{"compound": "the reaction Ir(C2H4)2(acac)* → Ir(CH3C(O)CC(CH3)O)(C2H4)2* + H* on Ir(111) precovered with 2.5 acac per nm²", "system": "1.61 nm² cell, acac: acetylacetonate", "method": "rev-vdW-DF2", "remark": "the barrier may be far too high, as the path may not begin at the reactant's lowest pose", "C-H distance in the transition state (breaking bond) [Å]": 1.38, "magnitude of the transition state's imaginary frequency (rigid slab) [cm-1]": 309, "net Bader charge on the adsorbate in the transition state [e]": -0.62, "zero-point correction to the forward barrier [eV]": -0.13}
{"compound": "reaction MoO2(acac)2* → MoO2(CH3C(O)CC(CH3)O)(acac)* + H* on Mo(110) precovered with 4.6 H per nm²", "system": "1.75 nm² cell, acac: acetylacetonate", "method": "rev-vdW-DF2", "C-H distance in the transition state (breaking bond) [Å]": 1.57, "magnitude of the transition state's imaginary frequency (rigid slab) [cm-1]": 1131, "net Bader charge on the adsorbate in the transition state [e]": -2.79, "zero-point correction to the forward barrier [eV]": -0.16}
{"compound": "the reaction CH3C(CH2)NCCH3* → CH3CNC(CH2)CH2* + H* on Al/Cu-terminated θ-CuAl2(101)", "method": "rev-vdW-DF2", "C-H distance in the transition state (breaking bond) [Å]": 1.62, "magnitude of the transition state's imaginary frequency (rigid slab) [cm-1]": 1076, "net Bader charge on the adsorbate in the transition state [e]": -1.89, "zero-point correction to the forward barrier [eV]": -0.20}
{"compound": "the reaction CHC* → C2* + H* on Ru/Si-terminated CsCl-type RuSi(110) precovered with 14.4 Si per nm²", "system": "0.97 nm² cell", "method": "rev-vdW-DF2", "remark": "the barrier may be too high, as the path starts above the reactants' lowest state; the surface itself rearranges", "C-H distance in the transition state (breaking bond) [Å]": 1.79, "magnitude of the transition state's imaginary frequency (rigid slab) [cm-1]": 631, "net Bader charge on the adsorbate in the transition state [e]": -2.32, "zero-point correction to the forward barrier [eV]": -0.19}
{"compound": "dissociation of adsorbed CCHCHCHC into CCHCHCC* and H* on Si-terminated Mo5Si3(110)", "method": "rev-vdW-DF2", "remark": "the barrier may be too low, as DFT didn't follow the whole path; a much lower path may exist", "C-H distance in the transition state (breaking bond) [Å]": 1.83, "magnitude of the transition state's imaginary frequency (rigid slab) [cm-1]": 617, "net Bader charge on the adsorbate in the transition state [e]": -3.05, "zero-point correction to the forward barrier [eV]": -0.19}
{"compound": "the reaction (CH3)3CNH2* → CH3C(CH2)(CH3)NH2* + H* on Rh(111) precovered with 1.3 hfac per nm²", "system": "1.57 nm² cell, hfac: hexafluoroacetylacetonate", "method": "rev-vdW-DF2", "C-H distance in the transition state (breaking bond) [Å]": 1.58, "magnitude of the transition state's imaginary frequency (rigid slab) [cm-1]": 931, "net Bader charge on the adsorbate in the transition state [e]": 0.25, "zero-point correction to the forward barrier [eV]": -0.17}
{"compound": "CH3CNCH2(a) → CH3CNCH(a) + H(a) on CoSi2(110)-Co/Si", "method": "rev-vdW-DF2", "C-H distance in the transition state (breaking bond) [Å]": 1.71, "magnitude of the transition state's imaginary frequency (rigid slab) [cm-1]": 724, "net Bader charge on the adsorbate in the transition state [e]": -1.88, "zero-point correction to the forward barrier [eV]": -0.16}
{"compound": "reaction Ru(dmpd)2* → Ru(CH3C(CH)CHC(CH2)CH3)(dmpd)* + H* on Ru(0001)", "system": "dmpd: 2,4-dimethylpentadienyl", "method": "rev-vdW-DF2", "C-H distance in the transition state (breaking bond) [Å]": 1.54, "magnitude of the transition state's imaginary frequency (rigid slab) [cm-1]": 725, "net Bader charge on the adsorbate in the transition state [e]": -0.21, "zero-point correction to the forward barrier [eV]": -0.16}
{"compound": "reaction CH3C(CH2)CH2* → tmm* + H* on Al/Ru-terminated RuAl(110)", "system": "tmm: trimethylenemethane", "method": "rev-vdW-DF2", "remark": "a stray imaginary mode, so a lower structure may lie near", "C-H distance in the transition state (breaking bond) [Å]": 1.46, "magnitude of the transition state's imaginary frequency (rigid slab) [cm-1]": 777, "net Bader charge on the adsorbate in the transition state [e]": -0.51, "zero-point correction to the forward barrier [eV]": -0.12}
{"compound": "the reaction cyclo[CH2CH2CH2CHCH]* → cyclo[CH2CH2CHCHCH]* + H* on Hf/N-terminated HfN(100)", "method": "rev-vdW-DF2", "C-H distance in the transition state (breaking bond) [Å]": 1.70, "magnitude of the transition state's imaginary frequency (rigid slab) [cm-1]": 750, "net Bader charge on the adsorbate in the transition state [e]": -1.15, "zero-point correction to the forward barrier [eV]": -0.14}
{"compound": "reaction Ni(CH2CHCH2)2* → Ni(CH2CHCH2)(CH2CCH2)* + H* on Ni-terminated δ-Ni2Si(100) (axes b < a < c) precovered with 2.9 CH2CHCH2 per nm²", "system": "slab cell with a surface area of 1.05 nm²", "method": "rev-vdW-DF2", "remark": "the layer rearranges into a higher form than its reference, and a lower one may exist", "C-H distance in the transition state (breaking bond) [Å]": 1.50, "magnitude of the transition state's imaginary frequency (rigid slab) [cm-1]": 797, "net Bader charge on the adsorbate in the transition state [e]": -0.43, "zero-point correction to the forward barrier [eV]": -0.19}
{"compound": "reaction (MeCp)* → cyclo[C(CH2)CHCHCHCH]* + H* on Al-terminated D023-ZrAl3(110)", "method": "rev-vdW-DF2", "C-H distance in the transition state (breaking bond) [Å]": 1.76, "magnitude of the transition state's imaginary frequency (rigid slab) [cm-1]": 1024, "net Bader charge on the adsorbate in the transition state [e]": -1.54, "zero-point correction to the forward barrier [eV]": -0.21}
{"compound": "H-transfer step from adsorbed CH3C(CH2)O to the W(110) surface, CH3C(CH2)O* → CH3C(CH)O* + H*", "method": "rev-vdW-DF2", "C-H distance in the transition state (breaking bond) [Å]": 1.53, "magnitude of the transition state's imaginary frequency (rigid slab) [cm-1]": 1078, "net Bader charge on the adsorbate in the transition state [e]": -1.26, "zero-point correction to the forward barrier [eV]": -0.12}
{"compound": "the reaction cyclo[C(CHO)CHCHCHCH]* + O* → cyclo[C(CO)CHCHCHCH]* + OH* on Pt(111)", "method": "rev-vdW-DF2", "C-H distance in the transition state (breaking bond) [Å]": 1.38, "H-O distance in the transition state (forming bond) [Å]": 1.25, "magnitude of the transition state's imaginary frequency (rigid slab) [cm-1]": 1441, "net Bader charge on the adsorbate in the transition state [e]": -0.72, "zero-point correction to the forward barrier [eV]": -0.15}
{"compound": "the reaction Pt(CH2CHCH2)2* → Pt(CH2CHCH2)(CH2CHCH)* + H* on Si-terminated PtSi(011) (axes b < a < c) precovered with 15.8 Si per nm²", "system": "1.58 nm² cell", "method": "rev-vdW-DF2", "remark": "the surface itself rearranges; the layer rearranges into a higher form than its reference, and a lower one may exist; the search may have missed a lower arrangement of the layer", "C-H distance in the transition state (breaking bond) [Å]": 1.75, "magnitude of the transition state's imaginary frequency (rigid slab) [cm-1]": 685, "net Bader charge on the adsorbate in the transition state [e]": -1.79, "zero-point correction to the forward barrier [eV]": -0.16}
{"compound": "the reaction Ti(N(CH3)2)2Cl2* → Ti(CH3NCH2)(N(CH3)2)Cl2* + H* on Si-terminated C54-TiSi2(111) precovered with 8.8 Si per nm²", "system": "1.36 nm² cell", "method": "rev-vdW-DF2", "C-H distance in the transition state (breaking bond) [Å]": 1.65, "magnitude of the transition state's imaginary frequency (rigid slab) [cm-1]": 488, "net Bader charge on the adsorbate in the transition state [e]": -0.17, "zero-point correction to the forward barrier [eV]": -0.19}
{"compound": "dissociation of adsorbed CH3CCH into CH3CC* and H* on Al-terminated NiAl(100)", "method": "rev-vdW-DF2", "C-H distance in the transition state (breaking bond) [Å]": 1.71, "magnitude of the transition state's imaginary frequency (rigid slab) [cm-1]": 796, "net Bader charge on the adsorbate in the transition state [e]": -2.60, "zero-point correction to the forward barrier [eV]": -0.13}
{"compound": "CHCCHCC* → CCCHCC* + H* on Al-precovered Al/Co-terminated CoAl(110) (14.3 Al/nm²)", "system": "slab cell with a surface area of 0.91 nm²", "method": "rev-vdW-DF2", "remark": "the surface itself rearranges", "C-H distance in the transition state (breaking bond) [Å]": 1.76, "magnitude of the transition state's imaginary frequency (rigid slab) [cm-1]": 1050, "zero-point correction to the forward barrier [eV]": -0.16}
{"compound": "reaction Ti(CH3CH(CH3)O)* → Ti(CH3C(CH3)O)* + H* on Si/Ti-terminated Ti5Si3(0001)", "method": "rev-vdW-DF2", "remark": "the program warned about an electronic state", "C-H distance in the transition state (breaking bond) [Å]": 1.50, "magnitude of the transition state's imaginary frequency (rigid slab) [cm-1]": 916, "net Bader charge on the adsorbate in the transition state [e]": 0.13, "zero-point correction to the forward barrier [eV]": -0.17}
{"compound": "NiSi(010) surface step CH3CH(CH3)NCHCHNC(CH3)CH3(ad) → CH3CH(CH3)NCHCHNC(CH2)CH3(ad) + H(ad) (Ni/Si-terminated, cell edges b < a < c)", "method": "rev-vdW-DF2", "C-H distance in the transition state (breaking bond) [Å]": 1.73, "magnitude of the transition state's imaginary frequency (rigid slab) [cm-1]": 861, "net Bader charge on the adsorbate in the transition state [e]": -2.11, "zero-point correction to the forward barrier [eV]": -0.14}